DFT results

1. vapor-phase oxidative addition (OA) step MoI4 + HCl → MoHClI4: PW6B95-D3(BJ)//ωB97X-D3(BJ) (remark: the same calculation in ωB97M-V missed its lab check on activation energies) activation enthalpy at 298 K relative to the separated reactants on the singlet surface 118.5 kJ mol⁻¹
2. the gas-phase reaction HF + cyclo[OSiH2OSiH2] → HOSiH2OSiH2F, second reactant: a molecular model of a siloxane ring of two Si; surface modeled: silica: PBE0-D3(BJ)//ωB97X-D3(BJ) (remark: not checked against measurements) activation enthalpy at 298 K relative to the separated reactants on the singlet surface 21.3 kJ mol⁻¹
3. gas-phase reaction GaH2(OMe) → GaH3 + HCHO: PBE0-D3(BJ) (remark: not checked against measurements; the saddle lies below the separated products) Δ‡H at 298 K (one step) 141.8 kJ mol⁻¹, Δ‡S (one step, 298 K, 1 bar) -5 J/(mol K)
4. the gas-phase silylation SnCl4 + SiH4 → Sn(SiH3)Cl3 + HCl: ωB97M-V//ωB97X-D3(BJ) (remark: not checked against measurements) activation enthalpy at 298 K relative to the separated reactants on the singlet surface 205.1 kJ mol⁻¹
5. gas-phase reaction Ge2H6 → GeH(GeH3) + H2: r²SCAN-D4//PBE0-D3(BJ) (remark: the same calculation in ωB97M-V missed its lab check) Δ‡H at 298 K (one step) 175.2 kJ mol⁻¹
6. gas-phase reaction As(OEt)3 + NH3 → As(NH2)(OEt)2 + EtOH: ωB97M-V//PBE0-D3(BJ) (remark: not checked against measurements; the barrier from the reactants' complex may be much higher) ΔH^‡ at 298 K for one step, referenced to isolated reactants 92.1 kJ mol⁻¹, ΔG‡ (298 K, 1 bar), one step, relative to separated reactants 141 kJ mol⁻¹, ΔG‡ (500 K, 1 bar), one step, relative to separated reactants 173 kJ mol⁻¹, ΔG‡ (700 K, 1 bar), one step, relative to separated reactants 206 kJ mol⁻¹
7. gas-phase reaction Zr(MeCp)2Me(OMe) + HF → Zr(MeCp)MeF(OMe) + MeCpH: ωB97M(2)//PBE0-D3(BJ) (remark: not checked against measurements; the barrier from the reactants' complex may be much higher) ΔH^‡ at 298 K for one step, referenced to isolated reactants 59.6 kJ mol⁻¹
8. gas-phase reaction Si(CH3)3(N(CH3)2) + Si(OCH3)(OSiH3)3 → Si(CH3)3(OCH3) + Si(OSiH3)3(N(CH3)2), second reactant: a molecular model of a methoxy group; surface modeled: silica: ωB97M-V//ωB97X-D3(BJ) (remark: not checked against measurements; part of the path wasn't followed, so the barrier may be higher) activation enthalpy at 298 K relative to the separated reactants on the singlet surface 55.4 kJ mol⁻¹